At the HSE06-D3(BJ)//r2SCAN+rVV10 with a CCSD(T) cluster correction level, the etch step (*O)3Si(OSi(CH3)3) + HF(g) → (*O)3SiF + Si(CH3)3(OH)(g) (HF replacing OSi(CH3)3) on trimethylsilylated amorphous SiO₂ (2.1 OSi(CH3)3 nm⁻², 2.1 OH nm⁻²) (at the Si that starts bonded to O at 1.59, O at 1.61, O at 1.65 and O at 1.65 Å, whose 1.59 Å bond breaks, 1.45 nm² cell) (remark: r2SCAN+rVV10 missed its lab check on barriers; one patch of a glass that a learned potential made; one site of one small amorphous model) shows an activation barrier (from the adsorbed state) of 1.29 eV, a transition-state energy (relative to the separated reactants) of 0.90 eV and a reverse barrier (from the adsorbed products) of 1.25 eV.

According to DFT-r2SCAN, a free-standing 0.91 nm diameter [100] nanowire of NiAl in Pm-3m (16 atoms per repeat, as Al8Ni8, 300 K, current along the wire) (remark: not checked against measurements; magnetic here, unlike the bulk, perhaps spuriously; functionals differ widely on its moments) has a ballistic conductance (Fermi level shifted by -0.2 eV) of 9.29 G₀, a ballistic conductance (Fermi level shifted by -0.1 eV) of 10.2 G₀, a ballistic conductance (Fermi level shifted by +0.1 eV) of 7.61 G₀ and a ballistic conductance (Fermi level shifted by +0.2 eV) of 7.77 G₀.

At the PBE0-D3(BJ) level, the gas-phase reaction [InF3]2 → 2 InF3 shows a dissociation enthalpy at 298 K of 187.6 kJ/mol and a reaction entropy at 298 K and 1 bar of 166 J/(mol K).

At the DFT-r2SCAN level, interstitial H in amorphous In-Ga-Zn oxide (In:Ga:Zn = 1:3:2) (remark: a learned potential made the glass; not checked against measurements; the RPA puts such levels lower in energy; some of its traps are shallow in r2SCAN, and may ionise in a larger cell) shows a standard deviation over sites of the transition level (+1/-1) of 0.16 eV and a standard deviation over sites of the transition level (+1/-1, after any downhill hop at each charge) of 0.16 eV.

According to rev-vdW-DF2//r2SCAN+rVV10, the reaction GeH3CH3(g) → GeH2CH3* + H* (dissociative adsorption) at neighbouring atoms of two dimers in one row (bare Si and bare Si) on 2×1-reconstructed clean Si(001) (2.36 nm² cell) (remark: r2SCAN+rVV10 missed its lab check on barriers) has an activation barrier (from the adsorbed state) of 0.40 eV and a transition-state energy (relative to the separated reactants) of -0.19 eV.

According to B2GP-PLYP-D3(BJ)//ωB97X-D3(BJ), the splitting of a free SF₃Cl molecule into neutral SF₂Cl and F fragments (remark: not checked against measurements) has a bond dissociation energy at 0 K of 3.62 eV.

At the DFT-r2SCAN level, the 180° domain wall on (110) in polar orthorhombic (Pca21) Hf0.5Zr0.5O2 (with the tetragonal pattern kept and the polar layers in register, cations ordered in planes that alternate along b) (remark: not checked against measurements) shows a wall energy of 317.4 mJ/m², a barrier for the whole wall to move one step (with oxygen staying in its cation tetrahedron) of 53.5 mJ/m² and a change in polarization across the wall (with oxygen staying in its cation tetrahedron) of 104.1 μC/cm².

At the harmonic transition-state theory on rev-vdW-DF2 level, SiH₂Cl(ads) → SiHCl(ads) + H(ads) on the Mo(321) surface (remark: this method missed its lab check on barriers) shows a log10 of the forward rate constant in s⁻¹ (200 °C) of 12.6, a log10 of the forward rate constant in s⁻¹ (300 °C) of 12.7, a log10 of the forward rate constant in s⁻¹ (400 °C) of 12.9 and a log10 of the backward rate constant in s⁻¹ (300 °C, per site at unit coverages) of 8.8.

According to ωB97M-V//ωB97X-D3(BJ), the gas-phase dissociation Ir(acac)(C4H6)⁺ → Ir(C4H6)⁺ + acac (acac: acetylacetonato, ligand: butadiene) (remark: not checked against measurements) has a dissociation energy at 0 K of 4.44 eV.

According to HSE06 on r2SCAN geometries, heavily doped Ge (Fd-3m) with In substituting for 1.85% of the host atoms (8.1×10²⁰ cm⁻³) (periodic array of neutral dopants, at the undoped r2SCAN lattice, no spin-orbit coupling, conduction band edge taken at L) (remark: not checked against measurements) has a Fermi level below the valence band edge (undoped host with as many holes in rigid bands) of 0.358 eV and a density of states at the Fermi level (undoped host with as many holes in rigid bands) of 3.7e+21 per eV per cm³.

At the DFT-r2SCAN level, an O atom (bonded to 1 In, 1 Ga and 1 Zn; 2.98 Å from the defect) at an O vacancy holding one H (charge -1; as H on metal; the missing O was bonded to 2 In and 2 Zn; nearest metals Zn at 1.5 Å, In at 2.1 Å, In at 2.2 Å, Zn at 2.4 Å and In at 3.4 Å) in amorphous phase of In-Ga-Zn-O with 2:1:1 cation stoichiometry (remark: such values missed their lab check; a learned potential made the glass; it may ionize in a larger cell; metals trap two of the electrons, and in HSE06 such forms are almost never as stable as charge +1) shows a quadrupole coupling C_Q of ¹⁷O of 5.38 MHz and a field-gradient asymmetry η of 0.32.

According to transition-state theory on r2SCAN+rVV10 (no better than guessing on published processes), the initial uptake of AsH3 with no inhibitor on Si0.5Ge0.5(100)-(2×1), with one H on each dimer atom versus amorphous SiO2 with 4.1 OH per nm² (precursor at 10 Pa) (remark: this method missed its lab check on sticking probabilities; first steps on ideal surfaces, not a film's selectivity; one patch of a glass that a learned potential made; the limits are for a further step that takes 1 s or no time; the slab has a lower form; this approach missed its lab check on selectivity) has a lower limit of log10 of the uptake rate on H-terminated SiGe over that on SiO2 (400 °C) of 1.6, a lower limit of log10 of the uptake rate on H-terminated SiGe over that on SiO2 (500 °C) of 1.4, a lower limit of log10 of the uptake rate on H-terminated SiGe over that on SiO2 (600 °C) of 1.3, a upper limit of log10 of the uptake rate on H-terminated SiGe over that on SiO2 (400 °C) of 5.5, a upper limit of log10 of the uptake rate on H-terminated SiGe over that on SiO2 (500 °C) of 4.9 and a upper limit of log10 of the uptake rate on H-terminated SiGe over that on SiO2 (600 °C) of 4.3.

At the DFT-r2SCAN level, an O atom (bonded to 1 In, 1 Ga and 1 Zn; 1.92 Å from the defect) at interstitial H (charge +1; as a hydroxyl; nearest metals Ga at 2.3 Å, Zn at 2.6 Å, Zn at 2.8 Å, Ga at 3.3 Å and In at 3.5 Å) in amorphous InGaZnO4 of low density (5.24 g/cm³) (remark: not checked against measurements; a learned potential made the glass; without the cell's charged background, about 0.2 eV higher per unit of positive charge; with the core hole its sign may differ) shows an initial-state O 1s binding-energy shift (relative to its element's mean in the defect-free film) of -0.13 eV and an initial-state O 1s binding-energy shift (relative to the same atom without the defect) of 0.04 eV.

According to DFT-r2SCAN, cubic cadmium telluride (CdTe) in F4̄3m (in shear on (111) along [1-10], other stresses relaxed) has a strain normal to the plane (at 1.4% shear strain) of 0.0 %, a strain normal to the plane (at 3.5% shear strain) of 0.0 %, a strain normal to the plane (at 7% shear strain) of 0.0 %, a strain normal to the plane (at 10.5% shear strain) of 0.0 %, a strain normal to the plane (at 14% shear strain) of -0.1 % and a strain normal to the plane (at 17.5% shear strain) of -0.3 %.

At the scalar-relativistic ωB97M-V level, the titanium–palladium neutral-atom pair in isolation (lowest electronic state found, relative to the separate atoms) (remark: not checked against measurements) shows an interaction energy (0.25 Å apart) of 10386.0 eV, an interaction energy (0.3 Å apart) of 6839.0 eV, an interaction energy (0.35 Å apart) of 4584.7 eV, an interaction energy (0.4 Å apart) of 3205.0 eV, an interaction energy (0.45 Å apart) of 2309.4 eV and an interaction energy (0.5 Å apart) of 1704.8 eV.

At the DFT-r2SCAN level, a Ga atom (neighbours O at 1.83, 1.87 and 1.91 Å; H at 1.54 Å; nearest metal Ga at 3.10 Å; 1.54 Å from the defect) at interstitial H (charge -1; as H on metal; nearest metals Ga at 1.5 Å, Ga at 1.9 Å, Ga at 2.9 Å, Ga at 3.2 Å and Ga at 3.3 Å) in amorphous Ga2O3 (remark: not checked against measurements; a learned potential made the glass; usually not the lowest form at this charge; without the cell's charged background, about 0.2 eV higher per unit of positive charge; with the core hole its sign may differ) shows an initial-state Ga 1s binding-energy shift (relative to its element's mean in the defect-free film) of -0.01 eV and an initial-state Ga 1s binding-energy shift (relative to the same atom without the defect) of -0.11 eV.